Calculated properties

1. Rh2Bi (Fm-3m): rSCAN calculated E_gap 0.00 eV
2. CaTaNb2O6 (Amm2), under biaxial strain of -1.5% in the (100) plane: CHGNet 0.3.0 (machine-learned potential) E(ε) − E(0) 6.984 meV/atom, average in-plane stress (tensile positive) -5.728 GPa
3. VNb2TaC4 (R3m), +0.5% uniaxial strain along [0001]: MACE-MPA-0 (machine-learned potential) volume per atom 10.8 A^3/atom
4. AlNbTe2 (P-3m1): DFT-PBEsol near-Fermi-level density of states (DOS, window half-width ≈ 0.2 eV) 0.385 states/eV per atom, avg. Fermi velocity vF 3.749 10⁵ m/s
5. CrFeBr6, 2D sheet: DFT-PBEsol (remark: not the ground state) magnetic moment per atom 1.00 Bohr magnetons per atom
6. Fe3Co (Pmm2): DFT-PBEsol enthalpy of formation 0.03 eV/atom
7. Ta2O5 (Pbam), [010], [100] shear strain component = +1.12%: DFT-PBEsol (remark: doubtful) hole effective mass (harmonic mean over directions) 5.091 mₑ
8. In3GaP4 (P-43m), -3.6% uniaxial strain along [110], other dimensions held: DFT-PBEsol E(ε) − E(0) 13.08 meV/atom, σ (uniaxial, tension positive) -4.897 GPa
9. Cu4ClI3 (Cm): GFN1-xTB (tight binding) calculated E_gap 2.23 eV
10. SrLaInO4 (I4mm): DFT (LDA) calculated minimum direct energy gap 3.615 eV
11. AlPS2Te2 (C2): PBE+D3(BJ) a-axis lattice constant 8.372 angstrom, lattice constant b 9.481 angstrom, c-axis lattice parameter 5.994 angstrom, volumetric mass density 3.670 g cm⁻³, ⟨dNN⟩ 2.249 angstrom, conventional-cell β 134.1 degrees
12. HfZr2TiO8 (C222): DFT-PBE (remark: doubtful: it includes the strain energy of another functional's geometry) enthalpy of formation -3.33 eV/atom
13. GeHf5N8 (I-4): mBJ hole effective mass (harmonic mean over directions) 1.691 mₑ
14. Zn2HfSnO6 (R3): DFT (LDA) (remark: doubtful: it includes the strain energy of another functional's geometry) enthalpy of formation -2.39 eV/atom
15. La3Si2 (P4/mbm), under biaxial strain of -1% in the (110) plane: RPBE near-Fermi-level density of states (DOS, window half-width ≈ 0.2 eV) 1.085 states/eV per atom
16. Hf2S3Te (P3m1): PBE+D3(BJ) volume per atom 23.6 A^3/atom